{"formula": "Y2O3 (yttrium(III) oxide)", "sg": "#167", "xc": "HSE06 hybrid DFT", "theoretical lowest direct bandgap [eV]": 6.16, "experimental value": "Y2O3 (Ia-3): band gap = 5.6 eV (approximate value)"}
{"formula": "InCd2SbS2(100) surface", "sg": "#44", "xc": "r2SCAN meta-GGA", "surface energy σ [J/m²]": 0.4}
{"formula": "Y4Si3H4Br4F10", "sg": "#2", "xc": "r2SCAN meta-GGA", "shear modulus G [GPa]": 9, "Young's modulus (Y) [GPa]": 23}
{"formula": "Fe3RbTe3", "sg": "#11", "xc": "r2SCAN meta-GGA", "net magnetic moment μ [μB per atom]": 1.4}
{"formula": "ordoñezite (zinc antimonate)", "case": "(110) facet", "xc": "r2SCAN meta-GGA", "ionization energy [eV]": 7.6}
{"formula": "ZnBe3Se4", "sg": "P-4m2", "case": "(114) surface", "xc": "r2SCAN+rVV10", "ionization energy [eV]": 6.1}
{"formula": "Al2ZnSiAs4", "sg": "#82", "xc": "r2SCAN+rVV10", "net magnetic moment μ [μB per atom]": 0.0}
{"formula": "Al2MnTe4", "sg": "#82", "xc": "a learned potential, quasi-harmonic to first order, on a structure that the potential relaxed and DFT didn't", "linear thermal expansion coefficient α_c at 300 K calculated with a machine learning interatomic potential [ppm/°C]": 1.9}
{"formula": "Mg15CoO16", "sg": "R-3m", "case": "temperature: 300", "xc": "Boltzmann equation in r2SCAN+U", "mean relative phonon linewidth at 300 K (BTE, r2SCAN+U) [%]": 0.80}
{"formula": "Ga4In2O9", "sg": "#193", "xc": "r2SCAN meta-GGA", "formation energy per atom [eV atom⁻¹]": -2.0}
{"formula": "Cu3HfTa3O11", "sg": "Cc", "xc": "r2SCAN+U", "theoretical bandgap energy [eV]": 2.4}
{"formula": "ZrPtPb", "sg": "F-43m", "case": "temperature: 900, bands: hse06, carriers: holes, doping: 19", "xc": "perturbation theory (r2SCAN)", "AMSET input high-frequency relative permittivity": 18.3}
{"formula": "Y2Sr9O12", "sg": "#65", "xc": "G0W0@r2SCAN", "theoretical E_g^dir (G0W0, no excitonic effects) [eV]": 5.53}
{"formula": "VZnCuO4", "sg": "#74", "xc": "Boltzmann equation in r2SCAN+U", "remark": "without scattering by spins", "κ_lat anisotropy ratio (max/min) at 300 K from BTE calculations using r2SCAN with a Hubbard U correction": 1.53, "lattice thermal conductivity along the least conductive direction at 300 K (BTE, r2SCAN+U) [W m-1 K-1]": 7.13, "average κ_lat (r2SCAN+U, 300 K) [W m-1 K-1]": 8.72}
{"formula": "FeTl2LiF6", "sg": "#225", "case": "element: Li", "xc": "harmonic phonons (r2SCAN, with PBEsol+U's Born charges)", "r2SCAN wavenumber of the lowest Γ-point optical phonon (negative when imaginary) [cm^-1]": 60, "highest optical phonon frequency at the Gamma point calculated with r2SCAN without LO/TO splitting [cm^-1]": 485, "lowest phonon frequency at cell-doubling wave vectors from r2SCAN (negative values denote imaginary modes) [cm^-1]": 36, "wavenumber of the largest imaginary mode at the r²SCAN level (written as negative, 0 if absent) [cm^-1]": 0, "maximum phonon energy ħω_max (r²SCAN) [cm^-1]": 485, "average phonon frequency ⟨ω⟩ calculated with r2SCAN [cm^-1]": 203}
{"formula": "In4SeS3", "sg": "Cc", "xc": "r2SCAN+rVV10", "pressure coefficient of the mean refractive index [10⁻³ per GPa]": 191.93, "max. stress optical coefficient (SOC) [per TPa]": 133.43, "highest AO figure of merit for longitudinal acoustic waves [10⁻¹⁵ s³/kg]": 1083.3, "maximum Brillouin figure of merit n⁷p²/(ρv) [10⁻⁹ m² s/kg]": 6811}